Compound & Space group & System & Method & Remark & Work function φ [eV] \\
\hline
In1 Zr3 & - & (0001) slab, roughly 10 Å in thickness, outermost In sites occupied by Pb & v2-sregTM & - & 4.19 \\
Mg1 Sn1 Sr1(001) slab & Pnma & film thickness 17.5 Å & PBEsol & - & 2.42 \\
Al1 Fe2(110) slab & I4$_{1}$/amd & film thickness 6.3 Å & HISS & - & 4.09 \\
Fe2RhAu & - & (100) film, about 8 Å thick ({110} on the underlying tetragonal axes), with Ag for the outermost Au & PBEsol & - & 4.61 \\
Pd2NiAu & R-3m & (11-20) surface, 5.5 Å film & HSE06 & doubtful: the cells may be in different spin or electronic states, so their differences needn't come from the stated change & 4.77 \\
diantimony tritelluride & - & Cl atom occupying a Te lattice site (3-fold site) in a sheet, 1/36 substitution & EV93 & doubtful & 3.78 \\
Ag2 Br6 Tc1 & R$\bar{3}$ & 2D sheet, 2-layer slab & r2SCAN & - & 6.04 \\
Hf2 S3 Se1 & - & neutral S-site vacancy (site 3 of 6) in a sheet, 36 atoms/cell & r²SCAN+rVV10 & - & 4.80 \\
Cl6 Rb2 Ta1(111) slab & Fm$\bar{3}$m & film thickness 17.2 Å & PBEsol & - & 3.40 \\
Ni1 Sc6 Zn5(010) slab & Cmmm & film thickness 20.8 Å & SOGGA & - & 3.81 \\
Ti2Pt2Pd & P4/mbm & (100) surface, 7.3 Å film & PBEsol & - & 4.44 \\
Al1 Fe1 Ir1 Nb1(110) slab & F$\bar{4}$3m & film thickness 8.6 Å & HISS & doubtful & 4.81 \\